DFT results

[PBEsol+DMFT] L12 Pd3Fe (Pm-3m), pressure: 2.5 GPa: largest lasting moment of a d shell in the paramagnet = 2.999 μB, largest instantaneous moment of a d shell = 3.106 μB
[PBEsol+DMFT] NbZrSi2As2 (P4mm): largest lasting moment of a d shell in the paramagnet = 0.080 μB, largest instantaneous moment of a d shell = 1.708 μB, mass enhancement of the quasiparticles = 1.027
[PBEsol+DMFT] La3Ni2O6 (I4/mmm): largest lasting moment of a d shell in the paramagnet = 1.415 μB, largest instantaneous moment of a d shell = 1.618 μB
[PBEsol+DMFT] Al3Cu2NiHfSc2 (Amm2), biaxially strained by +1.2% in the (001) plane: largest lasting moment of a d shell in the paramagnet = 0.017 μB, largest instantaneous moment of a d shell = 0.970 μB, mass enhancement of the quasiparticles = 1.018
[PBEsol+DMFT] Pt3Cr (I4/mmm): largest lasting moment of a d shell in the paramagnet = 3.223 μB, largest instantaneous moment of a d shell = 3.545 μB
[PBEsol+DMFT] B20 manganese monosilicide (P213), biaxially strained by -0.5% in the (110) plane: largest lasting moment of a d shell in the paramagnet = 0.650 μB, largest instantaneous moment of a d shell = 1.948 μB, mass enhancement of the quasiparticles = 1.801
[PBEsol+DMFT] AlCr2Ta2C3 (P63/mmc), biaxially strained by -0.5% in the (0001) plane: largest lasting moment of a d shell in the paramagnet = 0.585 μB, largest instantaneous moment of a d shell = 2.009 μB, mass enhancement of the quasiparticles = 1.556
[PBEsol+DMFT] AuRu4Ta (F-43m), in the TaFe4Au lattice: largest lasting moment of a d shell in the paramagnet = 0.131 μB, largest instantaneous moment of a d shell = 1.515 μB, mass enhancement of the quasiparticles = 1.173
[PBEsol+DMFT] Co5Ir2 (R-3m), biaxially strained by +1.5% in the (0001) plane: largest lasting moment of a d shell in the paramagnet = 0.876 μB, largest instantaneous moment of a d shell = 1.654 μB, mass enhancement of the quasiparticles = 2.071
[PBEsol+DMFT] Sc3CoAg2 (P4/mmm), on the lattice of Sc3CoCu2: largest lasting moment of a d shell in the paramagnet = 0.265 μB, largest instantaneous moment of a d shell = 1.418 μB, mass enhancement of the quasiparticles = 1.117
[PBEsol+DMFT] CoIr2In3 (P-3m1): largest lasting moment of a d shell in the paramagnet = 0.804 μB, largest instantaneous moment of a d shell = 1.520 μB, mass enhancement of the quasiparticles = 2.209
[PBEsol+DMFT] Ni4PtCoMn4 (P4/m), biaxially strained by +2% in the (001) plane (remark: not the ground state): largest lasting moment of a d shell in the paramagnet = 3.452 μB, largest instantaneous moment of a d shell = 3.631 μB